DFT results

an O vacancy near the interface of monoclinic ZrO2(001) on amorphous SiO2, 0.6 Å into the amorphous SiO2 from interface 2, at a site bonded to 1 Si + 1 Zr | HISS (remark: one site in one model; the same calculation in HSE06 missed its lab check) | effective correlation energy U (charge 0): 1.78 eV | effective correlation energy U (charge -1): 0.69 eV
monolayer of AlInS₃ adopting the α-In₂Se₃ structure, layer sequence S–In–S–Al–S from top to bottom, AbBaC-stacked and polar, strained to the lattice of the polar form, which has its tetrahedral metal below | r2SCAN+rVV10 (remark: not checked against measurements) | energy relative to the polar form: -5.44 meV per 5-atom cell
the aqueous cleavage of the Si-N bond of Si(NH2)3-NH2 (a cluster model of silicon nitride) by water, 4 further explicit waters, in pure water, associative path | r2SCAN-D4/SMD//B3LYP-D4 (remark: this method missed its lab check; ωB97M-V's Si-N barriers are far below those from measured etch rates) | Gibbs energy barrier at 25 °C (largest rise from the reactants or any minimum reached first): 62.2 kJ/mol | log10 of the Eyring rate per bond in s⁻¹ (25 °C, in pure water): 1.9
Mg/W co-substituted Pca2₁ Hf₀.₅Zr₀.₅O₂ (Mg on 6.25% of cation sites, W on 6.25% of cation sites), zero stress, single Hf₁₄Zr₁₄Mg₂W₂O₆₄ SQS, single domain, axis 1 ∥ long axis, axis 3 ∥ P (fluorite reference) | HSE06 (remark: not checked against measurements) | elastic constant C44: 87 GPa | elastic constant C55: 72 GPa | elastic constant C66: 112 GPa
baddeleyite-type HfO₂, complex of scandium on the hafnium site and tantalum on the hafnium site, charge +1, spin 1/2, about C1 symmetry, nucleus: O with 2 Hf at 2.14 to 2.24 Å and 1 Sc at 2.19 Å, with the most spin | r2SCAN on HSE06 geometries | quadrupole coupling eQVzz/h of ¹⁷O: -11.7 MHz | net spin on the atom (in its Voronoi cell): 0.683 electrons
CH₂N(a) → HCN(a) + H(a) on CoSi₂(110)-Co/Si | r2SCAN+rVV10//rev-vdW-DF2 (remark: not checked against measurements) | reaction energy (each species adsorbed separately): 0.16 eV
adsorbate-free Ir(111), band of the C-H stretch of CH3 bonded to O (the 2nd highest in wavenumber of 3 such; one mode per cell) at the reacting site before the step OMe* + H* → MeOH (earlier: MeOH dissociates at a bond to H), 1.0 nm² surface cell | r2SCAN+rVV10 (remark: not checked against measurements) | infrared intensity (per cell, field normal to the surface): 0.1 km/mol
a Si dangling bond (backed by three N) with added SH near the interface of Si3N4 on the polar faces of GaN, 5.1 Å into the amorphous Si3N4 from interface 2, the N face, (000-1), of GaN against Si3N4 | r2SCAN (remark: one site in one model; the site was built around H, so may be tight; a lower structure may be missing; the passivant also bonds to other atoms; its rebonding leaves an atom further out short of a bond; its depth differs with its charge; not checked against measurements) | binding energy (positive if bound) relative to a free SH radical (Fermi level at the VBM of GaN): 3.94 eV | binding energy (positive if bound) relative to a free SH radical (Fermi level at mid-gap of GaN): 2.55 eV
bare rutile GeO₂(110), ordered monolayer of the alcohol C10H5F17O (R-OH → RO* + H*, R = 1H,1H,2H,2H-perfluorodecyl, H* on a surface anion), molecules packed at 3.74 per nm², 2 to a cell | rev-vdW-DF2 (remark: sensitive to the slab's thickness; protons moved, so the layer isn't quite the equation's product) | number of gauche bonds in the tails: 2 per cell | mean number of bonds to the surface: 1 per molecule | mean bond length from the molecule's O to the surface's Ge: 1.98 Å
amorphous SiO2 with 4.1 OH per nm², C atom (in a molecule with no bond to the surface; bonded to 3 H and Si; one of 3 alike) of intact adsorbed SiMe3(OH), coverage 0.69 per nm² | PBEsol ΔSCF on r2SCAN+rVV10 geometries (remark: not checked against measurements; one small patch, and a learned potential made the glass; the surface is metastable, as it has a lower form) | core-level C 1s binding-energy shift (relative to C bonded to 3 H and Si in gaseous SiMe3(OH)): -0.48 eV
adsorbate-free Cu(100), Ru atom (bonded to H and 6 C, and to 4 Cu of the surface) of intact adsorbed Ru(EtCp)2, surface coverage 0.99 nm⁻² | r2SCAN+rVV10 (remark: partly dissociated, with a bond stretched by over 18%) | bond length Ru-H: 1.86 Å | shortest bond length Ru-C: 2.18 Å | longest bond length Ru-C: 2.53 Å | shortest bond length Ru-Cu (to the surface): 2.57 Å | longest bond length Ru-Cu (to the surface): 2.61 Å | height above the adsorbate-free surface's top heavy atom: 1.9 Å
wurtzite AlN in P63mc, Mg on Al's site next to O on N's site, charge +1, spin 1/2, about Cs symmetry, nucleus: Al with 4 N at 1.87 to 1.91 Å, 1.91 Å from the atom with the most spin, mean of 2 alike | PBEsol on HSE06 geometries | quadrupole coupling eQVzz/h of ²⁷Al: 4.40 MHz | net spin on the atom (in its Voronoi cell): 0.000 electrons